[r2SCAN meta-GGA] Mg_Al substitutional defect at the (112) symmetric [1-10]-tilt grain boundary in θ-CuAl2, solute on the Al site 2.4 Å away from the interface plane, boundary area of 0.83 nm² per solute atom (remark: not checked against measurements): segregation energy from a substitutional site in bulk CuAl2 (negative if bound) = -0.24 eV
[r2SCAN+rVV10] P substituting for Cu at the coincidence interface of Al-terminated θ-CuAl2(001) with two sheets of graphene, substituting for Cu 1.1 Å from the interface plane, one solute atom per 1.08 nm², matched at 3:20 surface cells, rotated by 15°, graphene strained by 3.5% and -0.4% (remark: not checked against measurements; an idealized interface, with no sites tried inside the graphene; the solute relaxes over 1 Å off that site): segregation energy from a substitutional site in bulk CuAl2 (negative if bound) = -0.73 eV
[r2SCAN meta-GGA] S substituting for Al at the coincidence interface of Al-terminated θ-CuAl2(001) with O-terminated α-quartz SiO2(0001), substitutional on Al (1.1 Å from the interface plane, one solute per 1.08 nm²), 3:5 commensurate cells, misorientation 15°, SiO2 strains 3.5% and -0.4% (remark: not checked against measurements; an idealized interface, with no sites tried inside the SiO2; the partner has distorted): segregation energy from a substitutional site in bulk CuAl2 (negative if bound) = -1.65 eV
[RPBE] Si substituting for Cu at the coincidence interface of Al-terminated θ-CuAl2(001) with TiN(001), solute coverage 1 atom per 0.72 nm², 1:4 coincidence cell, 0° rotation, TiN strained 0.3% and 0.3% (remark: not checked against measurements; an idealized interface, with no sites tried inside the TiN): segregation energy from a substitutional site in bulk CuAl2 (negative if bound) (most stable site) = 0.37 eV